First-principles data

compound, symmetry, system, functional, result, observed
C11b NbSi₂, "I4/mmm, #139", "+2.25% shear, axes [100] and [001]", LDA, DOS within ~0.2 eV of E_F 0.317 states/eV per atom; mean Fermi velocity ⟨v_F⟩ 6.714 10⁵ m/s; strain energy 4.159 meV per atom; shear stress 4.231 GPa, -
CCoGaMo, "P-3m1, #164", -, vdW-DF3-opt2, theoretical E_g 0.00 eV, -
Cu₄Zn₃, "Immm, #71", at p = 5 GPa, PBEsol, theoretical E_g 0.00 eV, -
S, "C2/m, #12", -, r2SCAN+D3(BJ), theoretical E_g 0.96 eV, S (Fddd): band gap = 2.65 eV (direct)